Calculated properties

- NiGdGeH₂ (P6₃/mmc, #194): DFT-r2SCAN (remark: the magnetic order is undecided) net moment 0.00 μB/atom
- La2CI2 (P-3m1): r²SCAN+D4 net moment 0.00 μB/atom
- Pa₂CO₂ (P-3m1, #164): DFT-r2SCAN net moment 0.00 μB/atom
- Sn₃KSbTe₅ (R-3m, #166): r²SCAN+rVV10 net moment 0.00 μB/atom
- cesium rubidium bismuth fluoride CsRb₂BiF₆ (Pmmm, #47): DFT-HSE06 net moment 0.00 μB/atom
- Heusler SnNi₂Mg: DFT-r2SCAN net moment 0.00 μB/atom
- PbO (lead(II) oxide) (Pbcm, #57): DFT-HSE06 net moment 0.00 μB/atom
- Li₂ZrF₆ (lithium hexafluorozirconate) (P-31m, #162): DFT-HSE06 net moment 0.00 μB/atom
- thorium iridium carbide ThIrC (P4₂/mmc, #131): DFT-r2SCAN net moment 0.00 μB/atom
- MnS (manganese(II) sulfide) (P6₃/mmc, #194): r²SCAN+rVV10 net moment 0.00 μB/atom
- FeTiS (F-43m): DFT-r2SCAN net moment 0.00 μB/atom
- SbBO3 (R3c): DFT-r2SCAN net moment 0.00 μB/atom